Ge3PbS4 (Pm); r2SCAN meta-GGA; net magnetic moment μ: 0.00 μB per atom
orthorhombic Ge3Ru2; r2SCAN meta-GGA; ΔHf: -0.33 eV atom⁻¹
HfO6Ra4 (R-3c); the study of doping limits (r2SCAN, against HSE06's band edges); EC − EF at the n-type doping limit: 0.06 eV; E_pin(p-type) − E_VBM: 0.52 eV
TlCr3S5 (C2/m), (20-1) surface; r2SCAN+rVV10 (remark: about 0.5 eV more on a face of like energy); semilocal EA: 4.05 eV; ionization energy (IE) calculated with a semilocal XC functional: 4.82 eV
As2Ge3Te6 (R-3m); HSE06 hybrid DFT; calculated bandgap energy: 0.41 eV
Ga2Ge2O8Sr (C2/c), compare: structure; LDA against the same structure relaxed again; LDA energy above the lower-energy polymorph in the trial report: 27 meV atom⁻¹
Co2PdPt3 (P4/mmm); r2SCAN meta-GGA; density ρ: 16.10 g/cm³; ΔE vs. competing phases: 1 meV atom⁻¹; cohesive energy of the solid: 5.23 eV atom⁻¹; Fermi-level density of states: 0.77 per eV per atom
Al2S3 (R-3c); r2SCAN meta-GGA; ε_elec from r2SCAN: 6.44
CeO24Sr8Zr7 (P-1); r2SCAN0; calculated bandgap energy: 5.78 eV
Al2Ga4O9 (P-3c1), face: (0 0 1); a learned potential, on slabs that it relaxed and DFT didn't; Wulff-averaged surface energy from slabs optimized by a machine learning interatomic potential without DFT relaxation: 1.73 J/m²; fractional contribution of the dominant facet family to the Wulff surface area, using MLFF-relaxed rather than DFT-relaxed slabs: 42 %; Wulff shape flatness (MLIP-relaxed slabs, no DFT relaxation): 1.26; elongation of the Wulff polyhedron based on surface slabs relaxed by a machine-learned force field instead of DFT: 1; Wulff shape sphericity (MLIP-relaxed slabs, no DFT relaxation): 0.94; A({001})/A_total in the Wulff construction (slabs relaxed by MLIP only, not DFT): 24.2 %
O8Re2Zn (P-3m1); r2SCAN+rVV10; ΔHf: -1.74 eV atom⁻¹
BaCl6Rb2 (P-1); HSE06 hybrid DFT; calculated bandgap energy: 3.90 eV
Cu2MgP2S6 (R3); HSE06+D3; calculated bandgap energy: 3.76 eV
Cu3Nb2O8 (P-1), neutral point defect V_O, O-rich regime; r2SCAN meta-GGA; defect formation energy: 2.75 eV
NaO7RbS2 (P-1); r2SCAN meta-GGA; ΔHf: -1.78 eV atom⁻¹
orthorhombic CaTiO3 (Pnma), (121) surface; r2SCAN meta-GGA; surface energy per unit area: 1.17 J/m²
CaN2Nb (R-3m); GGA-PBEsol; bulk elastic modulus: 208 GPa
Co4LiO8 (R-3m); r2SCAN meta-GGA; bulk elastic modulus: 76 GPa
Ca3YIn4 (P4/mmm), (104) surface; r2SCAN meta-GGA; surface energy per unit area: 0.76 J/m²
S3Sr2Zn (Pnma), point defect Au_Zn; the study of a defect in HSE06 (with r2SCAN's lattice and size correction); donor level below the CBM (HSE06): 3.09 eV; defect acceptor charge transition level (CTL) relative to EV from the HSE06 hybrid functional: 0.77 eV; HSE06 depth of the defect's deepest level from the nearer band edge: 0.77 eV
Ba15CdF24O4(24-1) (Cm); r2SCAN meta-GGA; surface energy per unit area: 0.36 J/m²
CdKN3O6 (R3); r2SCAN+rVV10; ΔHf: -0.75 eV atom⁻¹
ordered CuGaSe1.5S0.5 (C2); r2SCAN meta-GGA; bulk elastic modulus: 73 GPa
Fe2O4Si (R3m); r2SCAN meta-GGA; density ρ: 4.93 g/cm³; ΔE vs. competing phases: 77 meV atom⁻¹; cohesive energy of the solid: 5.66 eV atom⁻¹ [experiment: Fe2O4Si (fayalite, Pnma): density = 4.39 g/cm³ (specific gravity)]